A two-dimensional crystal of InGaSe2 (space group P6_3mc, #186) (2 layers) was studied in HSE06@PBE (remark: doubtful), where its electron affinity χ equals 4.4 eV.
A two-dimensional crystal of rhombohedral bismuth selenide (space group R-3m, #166) (2 layers) was studied in HSE, where its electron affinity χ equals 5.0 eV.
Within HSE06@PBE, a two-dimensional crystal of gallium selenide is found to have an electron affinity χ of 3.7 eV.
Within PBEsol+D3(BJ), magnesium silicon arsenide(11-20) surface (space group P3m1, #156) (10.1 Å film) is found to have an electron affinity χ of 4.3 eV.
A two-dimensional crystal of In2TeSe (space group C2/m, #12) (1 layer) was studied in DFT-LDA, where its electron affinity χ equals 4.0 eV.
Within rev-vdW-DF2, a two-dimensional crystal of WMoTe4 (space group Pmma, #51) (1 layer) is found to have an electron affinity χ of 3.9 eV.
GeSiO4(110) surface (space group C222_1, #20) (5.0 Å film) was studied in DFT-LDA, where its electron affinity χ equals 4.4 eV.
When SiO2 (phase not stated) is measured, the electron affinity is 0.9 eV. Within PBE+D3, the (110) surface of orthorhombic tridymite (silica) (space group C222_1, #20) (13.1 Å film) is found to have an electron affinity χ of 4.9 eV.
As measured, SnS2 (P-3m1) has an electron affinity of 4.24 eV. Within PBE+D3(BJ), a two-dimensional crystal of 2H-tin disulfide (space group P-3m1, #164) (2 layers) is found to have an electron affinity χ of 5.3 eV.
A two-dimensional crystal of Mo2S3Te was studied in HSE06@PBE (remark: doubtful), where its electron affinity χ equals 4.2 eV.
A two-dimensional crystal of germanium telluride was studied in GGA-PBE, where its electron affinity χ equals 3.4 eV.
Within GGA-PBE, stannous fluoride(001) surface (space group P4_12_12, #92) (8.5 Å film) is found to have an electron affinity χ of 2.0 eV.